Calculated properties

* OH- and NH-terminated β-Si₃N₄(0001) (6.0 OH/nm², 6.0 NH/nm²), reaction N-H* + Hf(NMe2)4 → N-Hf(NMe2)3* + HNMe2 (Hf(NMe2)4 = tetrakis(dimethylamido)hafnium) at a full inhibitor layer of (dimethylamino)trimethylsilane (bound by SiMe3(NMe2) + H* → SiC3H9* + C2H7N; 2.0 per nm²), less one molecule per cell,, 1.50 nm² periodic slab, gas held at 10 Pa: transition-state theory on ωB97M-V//r2SCAN+rVV10 (remark: not checked against measurements; an unconfirmed saddle; other bonds change too; the slab has a lower form; with estimated vibrations) log10 of net reaction events per site per second at 150 °C, disregarding competing reactions -4.4, log10 of net reaction events per site per second at 250 °C, disregarding competing reactions -3.7, log10 of net reaction events per site per second at 350 °C, disregarding competing reactions -3.5
* OH-terminated amorphous SiO₂ (4.1 OH nm⁻²), reaction O-[C3H9Si]* + MoO2Cl2 → O-MoO2Cl* + [C3H9Si]Cl at a full inhibitor layer of hexamethyldisilazane (bound by SiMe3(NHSiMe3) + H* → SiC3H9* + SiC3H11N; 2.8 per nm²), less one molecule per cell,, 1.45 nm² periodic slab, gas held at 10 Pa: transition-state theory on r2SCAN+rVV10 (remark: not checked against measurements; one patch of a glass that a learned potential made; the slab has a lower form; with estimated vibrations) log10 of net reaction events per site per second at 250 °C, disregarding competing reactions -9.4, log10 of net reaction events per site per second at 400 °C, disregarding competing reactions -7.4, log10 of net reaction events per site per second at 550 °C, disregarding competing reactions -6.1
* amorphous Al2O3 with 7.2 OH per nm², reaction [C4H4N]* + MoCl5 → Cl* + [C4H4N]MoCl4 at a full inhibitor layer of pyrrole (bound by pyrrole + OH* → C4H4N* + H2O; 2.7 per nm²), less one molecule per cell,, 1.11 nm² cell, gas at 10 Pa: transition-state theory on HSE06-D3(BJ)//r2SCAN+rVV10 (remark: not checked against measurements; from a constrained structure, not a true saddle; in the adsorbed product the ligand only bridges to the surface; its electronic state is in doubt; one patch of a glass that a learned potential made; the slab has a lower form; with estimated vibrations) log10 of net reaction events per site per second at 250 °C, disregarding competing reactions 3.3, log10 of net reaction events per site per second at 400 °C, disregarding competing reactions 4.1, log10 of net reaction events per site per second at 550 °C, disregarding competing reactions 4.0
* bare Ru(0001), reaction Ru(dmbd)(CO)3 → Ru(dmbd)(CO)3* (between the inhibitors; Ru(dmbd)(CO)3 = tricarbonyl(2,3-dimethylbutadiene)ruthenium) at a full inhibitor layer of pyridine (bound by pyridine → pyridine*; 2.5 per nm²), 1.57 nm² cell, gas at 10 Pa: transition-state theory on r2SCAN+rVV10 (remark: not checked against measurements; from a constrained structure, not a true saddle; other bonds change too; the inhibitors move aside, over an unknown barrier; the top may be a constrained point on the way into the layer; with estimated vibrations) log10 of net reaction events per site per second at 150 °C, disregarding competing reactions -17.6, log10 of net reaction events per site per second at 250 °C, disregarding competing reactions -14.8, log10 of net reaction events per site per second at 350 °C, disregarding competing reactions -12.8
* (2×1) oxygen-covered W(110) surface (½ ML in threefold sites), reaction HfCl4 → HfCl3* + Cl*, 1.13 nm² periodic slab, gas held at 10 Pa: transition-state theory on optB88-vdW//r2SCAN+rVV10 (remark: r2SCAN+rVV10 missed its lab check on sticking probabilities; no saddle was found; the product can fall back, so it assumes a further step that takes 1 s) log10 of net reaction events per site per second at 150 °C, disregarding competing reactions 4.2, log10 of net reaction events per site per second at 250 °C, disregarding competing reactions 3.7, log10 of net reaction events per site per second at 350 °C, disregarding competing reactions 1.1, log10 of net reaction events per site per second at 450 °C, disregarding competing reactions -0.8
* OH-terminated amorphous HfO₂ (6.7 OH nm⁻²), reaction Hf(NMe2)4 → HfC8H24N4(H)* (in which the surface's O-H bond parts, with what it took from the surface in brackets; Hf(NMe2)4 = tetrakis(dimethylamido)hafnium) at a full inhibitor layer of 2,2,6,6-tetramethyl-3,5-heptanedione (enol) (bound by Hthd + OH* → C11H19O2* + H2O; 1.7 per nm²), 1.19 nm² periodic slab, gas held at 10 Pa: transition-state theory on optB88-vdW//r2SCAN+rVV10 (remark: not checked against measurements; one patch of a glass that a learned potential made; the product can fall back, so it assumes a further step that takes 1 s; with estimated vibrations) log10 of net reaction events per site per second at 150 °C, disregarding competing reactions -14.3, log10 of net reaction events per site per second at 250 °C, disregarding competing reactions -14.4, log10 of net reaction events per site per second at 350 °C, disregarding competing reactions -15.4
* clean (111) surface of copper, reaction HfCp(NMe2)3 → C11H22HfN3* + H* (by C-H scission; HfCp(NMe2)3 = (cyclopentadienyl)tris(dimethylamido)hafnium) at a full inhibitor layer of acetic acid (bound by AcOH → C2H3O2* + ½ H2; 6.7 per nm²), 1.48 nm² periodic slab, gas held at 10 Pa: transition-state theory on optB88-vdW//r2SCAN+rVV10 (remark: not checked against measurements; a product has no bond to the surface, and might desorb; assumes that the H is carried off; the inhibitors move aside, over an unknown barrier; with estimated vibrations) log10 of net reaction events per site per second at 150 °C, disregarding competing reactions -20.8, log10 of net reaction events per site per second at 250 °C, disregarding competing reactions -17.4, log10 of net reaction events per site per second at 350 °C, disregarding competing reactions -15.0